DFT results

amorphous SiO₂ with 4.1 OH/nm², band of the antisymmetric Si-C stretch of CH3 bonded to Si (mixed with the skeletal bend at Si bonded to two C and two O; rock of CH3 bonded to Si; one mode per cell) at the reacting site after the step O-H* + O-SiMe2(NMe2)* → (O)2SiMe2* + HNMe2 (earlier: SiMe2(NMe2)2 binds at O-H and loses NMe2 as HNMe2), 1.5 nm² cell / r2SCAN+rVV10 (remark: one small patch, and a learned potential made the glass; the product may have lower forms) / mean length of the stretching bonds 1.843 Å / Cartesian force constant between the bond's two atoms (along the bond) 16.4 eV/Å² / share of the named motion in the band 43 %